At the HSE06 level, a substitutional Ce impurity at the Zr site ($\mathrm{Ce_{Zr}}$) in ordered Hf$_{0.5}$Zr$_{0.5}$O$_{2}$ [P-1, triclinic] (an ordered alloy) (remark: a further charge may be stable; not checked against measurements) shows a maximum stable charge state of 0.00 e and a lowest stable charge state of -1 e.
According to r2SCAN with HSE06 band edges, a substitutional Se impurity at the F site ($\mathrm{Se_{F}}$) in trigonal yttrium oxide fluoride (remark: a further charge may be stable; this method missed its lab check) has a maximum stable charge state of 5 e and a lowest stable charge state of -1 e.
At the DD-RSH-CAM level, interstitial C in wurtzite BeO [P63mc] (remark: a lower state may be missing; this method missed its lab check) shows a maximum stable charge state of 4 e and a lowest stable charge state of -2 e.
At the HSE06 level, Ge on Al's site in Al8SbAs7 [F-43m] (an ordered alloy, on the 16e site with 3 As + 1 Sb neighbours at a mean 2.49 Å) (remark: a further charge may be stable; this method missed its lab check) shows a maximum stable charge state of 1 e and a lowest stable charge state of 0.00 e.